Calculated properties

Bi3Mo2SbO12 (P1, #1) by r2SCAN → electron effective mass in the lightest direction 0.88 m₀, m*e along the heaviest axis 10.97 m₀, interband spacing to the next-higher band at the electron band edge 0.64 eV, minimum energy separation to the next conduction band for states near the CBM 0.52 eV, abs(Ec↑ − Ec↓) 0.00 eV, smallest principal effective mass of holes 1.98 m₀
NaGaO2 (R-3m, #166) by r²SCANh, of the electrons alone, at long wavelengths → birefringence 0.163, refractive index 1.785
IrGe (Pnma) by the Boltzmann equation for a metal (r²SCAN, scaled by Ziman's formula, with PBEsol's spin-orbit correction) → phonon-limited resistivity at 77 K from the Ziman formula (r2SCAN, including any spin-orbit correction) 8.30 micro-ohm cm
Sc3Bi2Te (C2/m), (10-1) surface by r²SCAN+rVV10 → surface energy 0.59 J m-2